Calculated properties

LiPN2 in I-42d (temperature: 300) was studied in Boltzmann equation in the hybrid HSE06, where its average κ_L at 300 K (HSE06, BTE) equals 43.59 W/(m K), its HSE06 lattice thermal conductivity along the least conductive direction at 300 K equals 42.3 W/(m K), its max-to-min anisotropy ratio of the phonon thermal conductivity at 300 K from HSE06 BTE calculations equals 1.09, its phonon ⟨Γ/ω⟩ at 300 K (HSE06, BTE) equals 0.52 % and its fractional contribution of the wave-like channel to κ_ph at T = 300 K (BTE, HSE06 force constants) equals 0.94 %. Within r2SCAN with the gap of HSE06, with independent particles, NaLiYScSeS3 in R3m (gap: HSE06, wavelength: 214, period: 100, width: 30, height: 150) is found to have a real part of the film's complex refractive index at 214 nm of 2.29 and an extinction coefficient k of the film at 214 nm of 1.32. Within fully quasi-harmonic phonons in HSE06 (with r2SCAN's k-mesh correction), ScSbO4 in Cmmm is found to have a mean linear thermal expansivity at T = 300 K from fully quasi-harmonic HSE06 phonons of 4.2 ppm/K. Within DFT (r2SCAN), Cu3Zn2Ga in P2/c is found to have a ρ_calc of 8.55 g cm⁻³, a decomposition energy ΔE_d (compound minus competing phases) of 18 meV/atom, an energy of cohesion of 3.02 eV/atom and a DOS at E_F of 0.25 per eV per atom.